With r2SCAN+rVV10, we obtain for TlIn2GaBr4 (space group P2/m) a me* (DOS) of 0.34 m₀, a conduction band effective density of states Nc at 300 K of 5e+18 per cm³, a splitting between the lowest and second-lowest conduction bands of 0.04 eV, a hole effective mass mp* of 0.34 m₀, a density-of-states mass md* for holes of 0.50 m₀ and a hole effective density of states (Nv) at 300 K of 8.8e+18 per cm³.

Calculations on Zr2CrPt9 (space group P4/mmm) with r2SCAN meta-GGA yield a volume of 15.8 Å^3/atom.

With r2SCAN meta-GGA, we obtain for ScMg2Ni (space group I4/mmm) a zz component of the Sc electric-field-gradient tensor in its principal axis system of 1.21 ×10²¹ V/m², an asymmetry parameter η of the Sc EFG tensor of 0.00, an absolute value of the nuclear quadrupole coupling constant of scandium of 6.41 MHz and a frequency of the uppermost Sc NQR line of 1.37 MHz.

Calculations on EuCo2Si2 (space group I4/mmm) with r2SCAN meta-GGA yield a volume of 15.3 Å^3/atom.

Calculations on LaCu2Zn5 (space group Immm) with r2SCAN meta-GGA yield a reflectance (λ = 450 nm) of 66 %, a reflectance (λ = 550 nm) of 68 %, a reflectance (λ = 633 nm) of 71 % and a reflectance (λ = 650 nm) of 72 %.

With r2SCAN+rVV10, we obtain for TbDyCl3 (space group C2/m) an a-axis hole effective mass of 1.6 m₀ and a mh* along b of 1.8 m₀.

Calculations on Y3PdAu2In3 (space group P-62m) with r2SCAN meta-GGA yield a volume of 22.4 Å^3/atom.

With r2SCAN+rVV10, we obtain for ordered Rb0.8Na0.2I (space group R-3m) a calculated band gap of 4.30 eV.

With r2SCAN meta-GGA, we obtain for LaAu2In2 (space group I4/mmm) a volume of 24.0 Å^3/atom.

Calculations on HgV2Cl4 (space group C2/m) with r2SCAN+U+rVV10 shifted to the HSE06 gap yield a direct absorption onset at α = 1 μm⁻¹ of 3.29 eV, a calculated offset of the absorption onset above the band gap of 0.01 eV, a direct absorption onset at α = 10 μm⁻¹ of 3.81 eV, a 589 nm absorption coefficient due to k-conserving transitions of 0.00 per μm and a theoretical maximum power conversion efficiency of a 0.5 μm thick solar cell from direct absorption of 2.2 %.

Calculations on Pt2Zn13 (space group P-1) with r2SCAN meta-GGA yield an elastic shear modulus of 38.3 GPa, a modulus of elasticity in tension of 101 GPa, a Poisson ratio of 0.31, a density of 9.49 g/cc, a bulk modulus B of 83.9 GPa and a universal anisotropic index of 2.8.

Calculations on TlCu2NbS4 (space group Ama2) with r2SCAN shifted to the HSE06 gap yield a RI (long-wavelength limit) of 2.57, a high-frequency dielectric constant ε∞ of 6.63, a RI at 589 nm of 2.82, a Δn (long-wavelength limit) of 0.135, a refractive-index anisotropy at 589 nm of 0.159 and a direct absorption onset at α = 1 μm⁻¹ of 2.68 eV.

Calculations on AgOsOCl4 (space group P-1) with r2SCAN+rVV10 yield a magnetic moment of 0.08 μB per atom.

With r2SCAN meta-GGA, we obtain for BiSc6S3 (space group P21/m) a calculated Eg (with SOC) of 0.00 eV.

Calculations on Y3AuZn2 (space group P4/mmm) with r2SCAN meta-GGA (remark: metallic, and in good metals electrons carry most of the heat) yield a Wiedemann–Franz electronic thermal conductivity at 300 K of 16 W/m-K, a Pugh ratio (K/G) of 1.93, a P-wave velocity VP of 4.12 km s⁻¹, a speed of sound (transverse waves) of 2.28 km s⁻¹, an average sound velocity of 2.54 km s⁻¹, a θD of 267 K and a minimum lattice thermal conductivity of 0.60 W/m-K.

With r2SCAN shifted to the HSE06 gap, we obtain for BiZnF5 (space group C2/c) a direct absorption onset at α = 1 μm⁻¹ of 5.52 eV, a calculated offset of the absorption onset above the band gap of 0.11 eV, a direct absorption onset at α = 10 μm⁻¹ of 5.73 eV, a 589 nm absorption coefficient due to k-conserving transitions of 0.00 per μm and a theoretical maximum power conversion efficiency of a 0.5 μm thick solar cell from direct absorption of 0.0 %.